First-principles data

We ran DD-PBE0 on HSE06 geometries on a Cr_Al center in AlN (charge -2, spin 5/2, about C3v symmetry, nucleus: Al with 4 N at 1.81 to 1.92 Å, 3.09 Å from the atom with the most spin, mean of 6 alike) and found that its aluminum-27 nuclear quadrupole coupling eQV_zz/h is -7.31 MHz and its N↑ − N↓ in the atom's Voronoi cell is 0.034 electrons.
When the reaction AlF3* → AlF2* + F* on Pt(111) is calculated with rev-vdW-DF2, the breaking Al-F bond distance at the TS is 3.05 Å, the ν_imag of the transition state (magnitude, slab frozen) is 55 cm^-1, the net Bader charge of the adsorbate at the transition state is 0.13 e and the ΔZPE‡ (forward) is -0.02 eV.
When a C atom (bonded to O, and to 2 N of the surface) of intact adsorbed CO on clean β-Si₃N₄(10-10) slab (coverage 0.76 per nm²) is calculated with r2SCAN ΔSCF on r2SCAN+rVV10 geometries (remark: not checked against measurements; a bond of the surface opens), the C 1s CLS in the initial-state approximation, relative to C bonded to O in isolated CO molecules is 1.94 eV.
When the gas-phase protolysis Hf(OH)2I2 + H2O → Hf(OH)3I + HI is calculated with ωB97M-V//ωB97X-D3(BJ) (remark: this method missed its lab check on activation energies), the activation enthalpy at 298 K relative to the separated reactants on the singlet surface is 19.1 kJ/mol.
When Hg on Mg's site in MgO (Fm-3m) (net spin 0 μB at charge 0 and 1 μB at charge -1) is calculated with HISS (remark: such values missed their lab check), the Franck–Condon energy EFC in final charge state 0, from the ground-state geometry of initial charge state -1 is 1.40 eV, the S (q = 0, from the q = -1 geometry) is 18, the accepting-mode phonon energy ħΩ for charge state 0, along the 0/-1 configuration coordinate is 73 meV, the Franck–Condon energy EFC in final charge state -1, from the ground-state geometry of initial charge state 0 is 1.32 eV, the S (q = -1, from the q = 0 geometry) is 18 and the accepting-mode phonon energy ħΩ for charge state -1, along the 0/-1 configuration coordinate is 71 meV.
When an In_Al center in monoclinic ScAl₇N₈ (Cm, monoclinic) (an ordered alloy, on the 2a site with 4 N neighbours at a mean 1.91 Å) is calculated with HSE06 (remark: a charge may not be stable; the host's gap may be too narrow), the (0/-1) thermodynamic transition level below the conduction band edge is 0.18 eV and the (-1/-2) thermodynamic transition level below the conduction band edge is 0.15 eV.
We ran RPBE//r2SCAN+rVV10 on the reaction O-H* + In(acac)3 → O-In(acac)2* + Hacac (first ligand exchange) on hydroxylated β-Ga₂O₃(010) with 5.8 terminal and 5.8 bridging OH/nm² (1.37 nm² cell) (remark: r2SCAN+rVV10 missed its lab check on barriers; the saddle may be that of another motion) and found that its overall activation energy, largest rise from any state to a later one, with desorption included is 2.09 eV.
When an O atom (neighbours Zn at 1.99 Å (which has 4 O), Zn at 2.09 Å (4 O), In at 2.10 Å (5 O), In at 2.25 Å (6 O); 1.68 Å from the defect) at an O vacancy (charge +2; the missing O was bonded to 2 In and 2 Zn; nearest metals Zn at 1.9 Å, In at 1.9 Å, Zn at 2.0 Å, In at 2.5 Å and Zn at 3.0 Å) in amorphous In-Zn oxide (In:Zn = 1:2) (1 eV broadening, energy scale calibrated to ZnO's measured peak) is calculated with r2SCAN with half a core hole (remark: not checked against measurements; a learned potential made the glass), the O K-edge XANES peak height (absolute cross section, peak 1 of 4) is 1.01 Mb, the absolute height of the 2nd of 4 peaks in the oxygen K-edge absorption spectrum is 0.83 Mb, the O K-edge XANES intensity at the top of peak 3 of 4 (as a cross section) is 0.61 Mb and the O K-edge XAS intensity at the top of peak 4 of 4 (as a cross section) is 0.51 Mb.